First-principles data

Task: estimate the transition-state theory on ωB97M-V//r2SCAN+rVV10 result for the reaction MoOCl3* + H2 → MoHCl3(OH)* on SiOCH modeled as methylated amorphous SiO<sub>2</sub> with 2.8 Si-CH<sub>3</sub> and 1.4 OH groups per nm², following O-H* + MoOCl<sub>4</sub> → O-MoOCl<sub>3</sub>* + HCl (A = 1.45 nm², P = 10 Pa) (remark: not checked against measurements; one patch of a glass that a learned potential made; the reference surface relaxed to a lower form; the slab may have a lower form; with estimated vibrations).
Answer: base-10 logarithm of the unimolecular rate constant from the adsorbed state in s⁻¹ at 250 °C -11.6

Q: What does transition-state theory on ωB97M-V//r2SCAN+rVV10 give for the reaction N-H* + Ru(chd)(CO)3 → N-Ru(CO)3(chd·H)* (Ru(chd)(CO)3 = tricarbonyl(1,3-cyclohexadiene)ruthenium) on amorphous Si<sub>3</sub>N<sub>4</sub>, surface groups: 4.3 NH<sub>2</sub>/nm² + 4.3 NH/nm² (A = 1.16 nm², P = 10 Pa) (remark: r2SCAN+rVV10 missed its lab check on sticking probabilities; a lower path may exist; its edge-sharing tetrahedra may be unusually reactive; one patch of a glass that a learned potential made; the slab has a lower form; with estimated vibrations)?
A: The base-10 logarithm of the unimolecular rate constant from the adsorbed state in s⁻¹ at 250 °C is -10.6.

Q: What does transition-state theory on rev-vdW-DF2//r2SCAN+rVV10 give for the reaction [C5H14NSi]* + Hf(OiPr)4 → OiPr* + [C5H14NSi]Hf(OiPr)3* (Hf(OiPr)4 = tetraisopropoxohafnium) at a full inhibitor layer of (dimethylamino)trimethylsilane (bound by SiMe3(NMe2) → SiC5H14N* + ½ H2; 2.0 per nm²) on bare W(110) (1.48 nm² cell, gas at 10 Pa) (remark: not checked against measurements; with estimated vibrations)?
A: The base-10 logarithm of the unimolecular rate constant from the adsorbed state in s⁻¹ at 250 °C is -12.7.

Task: estimate the transition-state theory on rev-vdW-DF2//r2SCAN+rVV10 result for the reaction [C6H6N]* + GaMe3 → Me* + [C6H6N]GaMe2 (GaMe3 = trimethylgallium) at a full inhibitor layer of aniline (bound by aniline + OH* → C6H6N* + H2O; 4.5 per nm²), less one molecule per cell, on amorphous Al2O3 with 7.2 OH per nm² (1.11 nm² cell, gas at 10 Pa) (remark: not checked against measurements; an unconfirmed saddle; one patch of a glass that a learned potential made; the slab has a lower form; with estimated vibrations).
Answer: base-10 logarithm of the unimolecular rate constant from the adsorbed state in s⁻¹ at 250 °C -3.1